Calculated properties

formula; space group; case; functional; remark; result
initially bare NbN(100), after replacing 7.7 N per nm² by 3 F each; -; removal of one surface atom as NbF5(g), 0.78 nm² cell; rev-vdW-DF2//r²SCAN+rVV10; "not checked against measurements; a rebuilt layer, which a real surface needn't reach; an upper bound; r2SCAN+rVV10's magnetism here may be an artefact; the slab may be too thin"; removal energy of the most easily removed site found, with surface species providing any ligands 4.99 eV
gaseous BCl2(hfac)⁻; -; doublet, anion of: dichloro(hexafluoroacetylacetonato)borane; ωB97X-D3(BJ); -; angle subtended at B by two O atoms 112 °
polar orthorhombic hafnia; Pca2_1, no. 29; (Sc_Hf + Si_Hf) complex, global-minimum configuration found for each charge state; r2SCAN; "the pair may not be bound; not checked against measurements"; "lowest diagonal component of the elastic dipole tensor in its principal axes, for charge state -3 and a Fermi level at the valence band edge (positive if it swells the crystal) 9.9 eV; intermediate principal value of the force dipole tensor (elastic dipole, positive for dilation of the crystal) in the -3 charge state, EF at the valence band top 12.3 eV; largest elastic dipole eigenvalue at charge -3, Fermi energy at the valence-band maximum (positive if the lattice expands) 22.0 eV"
amorphous ternary oxide containing indium and gallium in a mole ratio of 1 to 1; -; "Ga atom (bonded to 4 O; 2.78 Å from the defect) at interstitial H (charge +1; as a hydroxyl; nearest metals In at 2.5 Å, In at 2.6 Å, In at 2.7 Å, Ga at 2.8 Å and Ga at 2.8 Å)"; r2SCAN; "not checked against measurements; a learned potential made the glass; includes a lasting rearrangement of the glass; without the cell's charged background, about 0.2 eV higher per unit of positive charge; with the core hole its sign may differ"; "initial-state ΔBE(Ga 1s) vs. the Ga mean in the defect-free film -0.12 eV; initial-state contribution to the Ga 1s binding energy shift, referenced to the same atom with no defect present -0.04 eV"
wurtzite Al0.67Sc0.33N(0001) thin-film capacitor with its top and bottom Pt(111) electrodes shorted together; -; 8 cation planes thick, ordered alloy with zigzag chains of the rarer cation, fcc Pt strained to fit the film, abrupt single-domain model, with Ti in place of the metal of the electrode's first plane at its top interface; RPBE on r²SCAN+rVV10 geometries; "not checked against measurements; an electrode reconstructed; such voltages were far off in lab checks, mostly with the wrong sign"; Vbi at D = 0 (top electron barrier minus bottom) -1.14 V
adsorbed HN(CH3)2 on Al-terminated Ni2Al3(10-11); -; -; detailed balance with unit sticking on RPBE//rev-vdW-DF2; the same calculation in rev-vdW-DF2 missed its lab check on binding energies; "log10 of the rate constant for desorption in s⁻¹ at 200 °C 10.8; log10 of the rate constant for desorption in s⁻¹ at 300 °C 11.8; log10 of the rate constant for desorption in s⁻¹ at 400 °C 12.5"
(-111)-oriented monoclinic ZrO2 after surface hydroxylation (4.5 × 10¹⁴ OH/cm² in bridging sites); -; "surface Zr atom (bonded to 6 O, and to N of the adsorbate; 1.3 Å below the adsorbate-free surface's top heavy atom) beside the adsorbed product of the step O-H* + O-Zr(C5H5)(NMe2)2* → (O)2Zr(C5H5)(NMe2)* + HNMe2 (earlier: ZrCp(NMe2)3 binds at O-H and loses NMe2 as HNMe2), adsorbate coverage of 0.75 per nm²"; PBEsol ΔSCF on r²SCAN+rVV10 geometries; "its lab check passed, but had no case like this; the product may have lower forms; less sure for a transition metal in a compound"; Zr 3d5/2 binding energy shift relative to the substrate peak -0.01 eV
TiCp2 adsorbed on Si/Ti-terminated C54-TiSi2(131) (axes a < b < c); -; -; rev-vdW-DF2; an adsorbate's ring lies on the surface, and has nearly left its metal; "shortest Ti–Si bond length between adsorbate and surface 2.53 Å; shortest titanium-titanium bond from adsorbate to surface 2.92 Å; shortest C–Ti bond length between adsorbate and surface 2.40 Å; shortest H–Ti bond length between adsorbate and surface 2.09 Å; longest C-C bond length in the adsorbate 1.44 Å; largest Ti-C bond length inside the adsorbate 2.48 Å"